{"formula": "triclinic GaSiO₃", "sg": "No. 1", "xc": "hybrid DFT (HSE06)", "computed band gap Eg [eV]": 4.6}
{"formula": "rhombohedral VCrO₃", "sg": "No. 148", "case": "along: 0 0 1", "xc": "r2SCAN+U", "ideal strength under tension parallel to c [GPa]": 49.0, "ε at σ_max in tension [%]": 18}